Calculated properties

## H-terminated Si(100)-(2×1) (one H per dimer atom), etch step (*Si)2(*SiH)SiH + H(g) → (*Si)2SiH2 + *SiH (H• breaking the Si-Si dimer bond; doped with P; P in place of a subsurface Si, two bonds from the site), lateral cell size: 1.18 nm²
r2SCAN+rVV10 results
remark: this method missed its lab check on barriers; for an etchant aimed at that atom, though a free one may go elsewhere; for very heavy doping, and the dopant's effect is uncertain by about 0.1 eV; no saddle was found; semilocal DFT tends to lower or remove radicals' barriers; the barrier from the intact adsorbed state is unknown
reaction barrier relative to the initial structure of the pathway: 0.00 eV

## amorphous AlN, reaction Al-N + CH3OH → Al-OCH3 + H-N of one molecule with one Al-N bond, at one 1.9 Å bond picked for a low transition state, with the attacked Al bonded to 4 N, and the leaving N to 5 Al at angles of 85°, 96°, 104° and 133° to the bond
r2SCAN on r2SCAN+rVV10 geometries results
remark: barely checked against measurements; a learned potential made the glass; other bonds change too; probably about 0.2 eV too low, to judge by coupled cluster on molecules; the search is unsure in glasses with a metal; includes the molecule's move from another atom, where it may react more easily; next to no barrier is left with zero-point energy; the attacked bond doesn't fully break
transition-state energy above the molecule's lowest state beside the bond: 0.01 eV

## hydroxylated monoclinic-phase ZrO2(-111) at 4.5 bridging OH per nm², reaction O-Ti(NMe2)3* + H2O → O-Ti(NMe2)2(OH)* + HNMe2 (co-reactant's ligand exchange; following O-H* + Ti(NMe2)4 → O-Ti(NMe2)3* + HNMe2; the grafted Ti is bonded to two O of the surface), computational cell spanning 1.33 nm^2
r2SCAN+rVV10 results
remark: this method missed its lab check on barriers; a higher saddle may lie on the way; a lower path may exist; the barrier may be largely the molecule's release from another site
energy barrier relative to the adsorbed reactants: 1.41 eV
E(TS) − E(separated reactants): 0.21 eV
ΔE‡_rev (adsorbed products → TS): 0.70 eV

## Br-terminated Ge(100)-(2×1) (one Br per dimer atom), etch step (*Ge)GeBr3 → *GeBr + GeBr2(g) (GeBr2 leaving; once the site has reacted with 2 Br2), lateral cell size: 1.28 nm²
rev-vdW-DF2//r2SCAN+rVV10 results
remark: r2SCAN+rVV10 missed its lab check on barriers; a state is metallic, and so sensitive to the k-mesh; includes the strain of a crowded layer; other bonds change too; the group first parts from its back bond; the path was followed in a higher electronic state
activation barrier from an intermediate: 0.57 eV

## β-Si3N4(0001) with 6.0 NH2 and 6.0 NH per nm², etch step (*N)2(*NH)Si(CF3) + HF(g) → (*N)2SiF(CF3) + *NH2 (HF breaking the Si-N back bond (to *NH)), 1.50 nm² cell
HSE06-D3(BJ)//r2SCAN+rVV10 with a ωB97M-V cluster correction results
remark: r2SCAN+rVV10 missed its lab check on barriers; a higher saddle may lie on the way; the path runs on past a lower adduct
activation barrier relative to the adsorbed reactants: 2.11 eV

## BPSG oxide with atomic ratios B/Si = 3/14 and P/Si = 2/14 (simulation cell Si28B6P4O75), reaction Si-O + HCl → Si-Cl + H-O of one molecule with one Si-O bond, bond with min. E_TS among those tested
PBE0-D3(BJ) on r2SCAN+rVV10 geometries results
remark: barely checked against measurements; the glass is a bond-switching model; probably about 0.2 eV too low, to judge by coupled cluster on molecules; a higher saddle may lie on the way
transition-state energy above the molecule's lowest state beside the bond: 1.37 eV

## clean (110) surface of InSb, reaction Si2H6(g) → SiH3* + SiH3* (dissociative adsorption; SiH3 goes to the In atom and SiH3 to the Sb atom) at two bonded surface atoms (bare In and bare Sb), 1.80 nm² simulation cell
RPBE//r2SCAN+rVV10 results
remark: r2SCAN+rVV10 missed its lab check on barriers
activation barrier relative to the adsorbed state: 1.47 eV
apparent barrier referenced to separated reactants: 1.68 eV
reverse barrier height E_b,rev: 1.60 eV
effective energy barrier (largest climb from any state to any later state on the path): 1.68 eV

## α-cristobalite SiO2(101) with 4.9 single silanols per nm², reaction O-WF5* + H2 → O-WHF4* + HF (co-reactant's ligand exchange; following O-H* + WF6 → O-WF5* + HF; the grafted W is bonded to one O of the surface), 1.63 nm² cell
RPBE//r2SCAN+rVV10 results
remark: r2SCAN+rVV10 missed its lab check on barriers
activation barrier relative to the adsorbed state: 1.78 eV
apparent barrier referenced to separated reactants: 1.85 eV
ΔE‡_rev (adsorbed products): 0.18 eV
overall energy barrier including desorption (largest rise from any state to a later one): 1.90 eV

## glassy TeO2, reaction Te-O + H2O → Te-OH + H-O of one molecule with one Te-O bond, at a typical Te–O–Te linkage of 132°, breaking bond 2.13 Å, target Te bonded to 4 O, leaving O to 2 Te
r2SCAN+rVV10 results
remark: barely checked against measurements; a learned potential made the glass; other bonds change too; probably about 0.2 eV too low, to judge by coupled cluster on molecules
transition-state energy above the molecule's lowest state beside the bond: 1.26 eV

## otherwise clean GaN(10-10) surface, reaction H2O(g) + Cl* → OH* + HCl(g) (exchange with a surface group; the molecule's H atom bonds to the surface group's Cl atom, and the rest of the molecule stays on the surface) at a surface Ga atom, co-adsorbed H on an adjacent N, slab supercell with 1.32 nm² surface area per side
r2SCAN+rVV10 results
remark: not checked against measurements; no saddle was found
activation barrier relative to the adsorbed state: 2.76 eV

## a-C:H (36 at.% H, C96H54), reaction C-C + HBr → C-Br + H-C of one molecule with one C-C bond, at one 1.58 Å bond picked for a low transition state, with the attacked C bonded to 4 C, and the leaving C to 1 H and 2 C at angles of 110° and 125° to the bond
r2SCAN on r2SCAN+rVV10 geometries results
remark: barely checked against measurements; the glass is a bond-switching model; probably about 0.2 eV too low, to judge by coupled cluster on molecules; the molecule is no longer intact at the start; a higher saddle may lie on the way
transition-state energy above the molecule's lowest state beside the bond: 1.85 eV

## hydrogenated a-Si containing 10 atomic percent hydrogen (represented by H12Si108), reaction Si-Si + HBr → Si-Br + H-Si of one molecule with one Si-Si bond, one 2.29 Å bond taken as representative, with the attacked Si bonded to 1 H and 3 Si and the leaving Si bonded to 4 Si at angles of 103°, 113° and 123° to the bond
r2SCAN+rVV10 results
remark: barely checked against measurements; a learned potential made the glass; probably about 0.2 eV too low, to judge by coupled cluster on molecules; next to no barrier is left with zero-point energy; the attacked bond doesn't fully break
transition-state energy above the molecule's lowest state beside the bond: 0.03 eV